According to r²SCAN, tetragonal AsCuGa2Se2 [I-4m2, No. 119] has a density of 5.45 g/cm³, an energy above competing phases of 12 meV/atom and a cohesive energy of 3.44 eV/atom.
According to r²SCAN, monoclinic O5PdRuY [P21/m, No. 11] has a formation energy of -1.79 eV per atom.
According to r²SCAN, tetragonal CrGa8Ti7 [I4/mmm, No. 139] has a largest atomic moment of 3.16 μB, a magnetisation of 0.00 T, a size of the spin polarisation at Fermi level of 0.00 % and a lead of parallel spins over the best other order of -17 meV per magnetic atom.
At the r²SCAN level, Cu2Zn2O3 [P2] shows a formation energy of -1.10 eV per atom.
At the r²SCAN level, orthorhombic Ir5Mn3 [Cmmm, No. 65] shows a density of 16.97 g/cm³, an energy above competing phases of 36 meV/atom, a cohesive energy of 5.97 eV/atom and a states at Fermi level of 0.77 per eV per atom.
According to r²SCAN, triclinic H11N30ReSi18 [P1, No. 1] has a volume of 10.2 Å³ per atom.
At the HSE level, monoclinic Ag3CuF6 [P21/c, No. 14] shows a largest atomic moment of 1.24 μB, a magnetisation of 0.00 T and a lead of parallel spins over the best other order of -2 meV per magnetic atom.
At the r²SCAN level, Na3Sr5Nb4V4O24 [P1] shows a formation energy of -2.94 eV per atom.